With optB86b-vdW, we obtain for a bilayer of MoSSe (Se-Mo-S from the bottom) on WSe2 in AbA AbA stacking (stacking sequence read from the bottom up, capital letters denote anions, lattice-matched by strain) (remark: not checked against measurements; sensitive to the choice of valence shells) an energy difference ΔE with respect to the AbA BcB stacking order of 68.98 meV per unit cell and an interlayer gap Δz between the interfacial atomic planes of 3.801 Å. With r2SCAN+rVV10, we obtain for a bilayer of WSSe (Se-W-S from the bottom) on MoSSe (Se-Mo-S from the bottom) with its upper layer shifted 1/6 of the cell's long diagonal from AbA AbA stacking (sites lettered from the bottom, anions in capitals, strained to a common lattice, AbA BcB is at 1/3) (remark: not checked against measurements) an energy difference ΔE with respect to the AbA BcB stacking order of 40.47 meV per unit cell, an interlayer gap Δz between the interfacial atomic planes of 3.536 Å and an electrostatic potential step Δφ across the slab (vacuum above minus below) of -1378.9 mV. Calculations on a bilayer of H-WSTe (S-W-Te from the bottom) on MoSe2 with its upper layer shifted 1/6 of the cell's long diagonal from AbA AbA stacking (sites lettered from the bottom, anions in capitals, strained to a common lattice, AbA BcB is at 1/3) with r2SCAN+rVV10 (remark: not checked against measurements) yield an energy difference ΔE with respect to the AbA BcB stacking order of 50.99 meV per unit cell, an interlayer gap Δz between the interfacial atomic planes of 3.508 Å and an electrostatic potential step Δφ across the slab (vacuum above minus below) of 1418.1 mV. Calculations on the intermediate structure of parallel bilayer WS2 halfway between the AbA BcB and AbA CaC configurations (biaxially strained by +1%, stacking written from the bottom layer up, anion sites capitalized) with LDA (remark: not checked against measurements) yield an energy difference ΔE with respect to the AbA BcB stacking order of 18.32 meV per unit cell and an interlayer gap Δz between the interfacial atomic planes of 3.064 Å.